Calculated properties

Σ29 (520)[001] symmetric tilt grain boundary in diamond-cubic Si
functional: PBEsol
remark: not checked against measurements
E<sub>GB</sub>: 0.440 J m⁻²

Σ55 (756)[11-2] symmetric tilt grain boundary in bcc W
functional: r2SCAN
remark: this method missed its lab check
E<sub>GB</sub>: 2.746 J m⁻²
V<sub>xs</sub>/A: 0.31 Å